formula & space group & case & theory & crystallographic density Dx [g/cm3] & atomization energy per atom [eV per atom] & D(EF) [per eV per atom] \\
\hline
BaNi2GeP & Pnma & no spin & r2SCAN+rVV10 & 6.15 & 4.66 & 0.37 \\